Computed values

Mg2GeS4 [Pnma], electrons by HSE06 with spin–orbit coupling → Seebeck coefficient at 600 K (doping 1e+18 per cm³) -591 μV/K, Seebeck coefficient at 600 K (doping 1e+19 per cm³) -394 μV/K, Seebeck coefficient at 600 K (doping 1e+20 per cm³) -208 μV/K, Seebeck coefficient at 600 K (doping 1e+21 per cm³) -63 μV/K
double perovskite ScBa<sub>2</sub>SbO<sub>6</sub>, hole transport by HSE06 with spin–orbit coupling → Seebeck coefficient at 600 K (doping 1e+18 per cm³) 805 μV/K, Seebeck coefficient at 600 K (doping 1e+19 per cm³) 606 μV/K, Seebeck coefficient at 600 K (doping 1e+20 per cm³) 408 μV/K, Seebeck coefficient at 600 K (doping 1e+21 per cm³) 212 μV/K